When PaHBr2 in R3m is calculated with r²SCAN+rVV10, the mean Bader basin volume (Pa) is 20.4 Å³, the mean Bader basin volume (H) is 6.7 Å³ and the mean Bader basin volume (Br) is 32.9 Å³. We ran r2SCAN on WPd8 in I4/mmm and found that its mean Bader basin volume (W) is 13.4 Å³ and its mean Bader basin volume (Pd) is 15.0 Å³. When La4Ni3Sb8 in P-4m2 is calculated with r²SCAN+rVV10, the mean Bader basin volume (La) is 22.7 Å³, the mean Bader basin volume (Ni) is 14.7 Å³ and the mean Bader basin volume (Sb) is 31.3 Å³. When BP3N6 in P2_1/c is calculated with r2SCAN, the mean Bader basin volume (B) is 1.5 Å³, the mean Bader basin volume (P) is 3.3 Å³ and the mean Bader basin volume (N) is 14.0 Å³. When MgNi2P2 in I4/mmm is calculated with r2SCAN, the mean Bader basin volume (Mg) is 5.8 Å³, the mean Bader basin volume (Ni) is 12.3 Å³ and the mean Bader basin volume (P) is 17.5 Å³. When ScRhPtAu in Pmmm is calculated with r2SCAN, the mean Bader basin volume (Sc) is 9.5 Å³, the mean Bader basin volume (Rh) is 16.8 Å³, the mean Bader basin volume (Pt) is 19.2 Å³ and the mean Bader basin volume (Au) is 18.5 Å³. We ran r2SCAN on GdZnGe in P6_3/mmc and found that its mean Bader basin volume (Gd) is 18.5 Å³, its mean Bader basin volume (Zn) is 17.5 Å³ and its mean Bader basin volume (Ge) is 25.8 Å³. When TlCr3Se5 in C2/m is calculated with r2SCAN, the mean Bader basin volume (Tl) is 32.3 Å³, the mean Bader basin volume (Cr) is 10.6 Å³ and the mean Bader basin volume (Se) is 27.4 Å³. When CsAg3ZrTe4 in P2_1/m is calculated with r²SCAN+rVV10, the mean Bader basin volume (Cs) is 41.9 Å³, the mean Bader basin volume (Ag) is 21.9 Å³, the mean Bader basin volume (Zr) is 16.8 Å³ and the mean Bader basin volume (Te) is 43.4 Å³. We ran r2SCAN on BaSc(AsO4)2 in C2/m and found that its mean Bader basin volume (Ba) is 25.5 Å³, its mean Bader basin volume (Sc) is 8.3 Å³, its mean Bader basin volume (As) is 8.0 Å³ and its mean Bader basin volume (O) is 16.7 Å³. When Sr2MgAsP in Cmc2_1 is calculated with r²SCAN+rVV10, the mean Bader basin volume (Sr) is 20.6 Å³, the mean Bader basin volume (Mg) is 7.0 Å³, the mean Bader basin volume (As) is 48.4 Å³ and the mean Bader basin volume (P) is 40.8 Å³. When Gd2OS2 in P21/c is calculated with r2SCAN, the mean Bader basin volume (Gd) is 15.9 Å³, the mean Bader basin volume (O) is 13.0 Å³ and the mean Bader basin volume (S) is 27.6 Å³.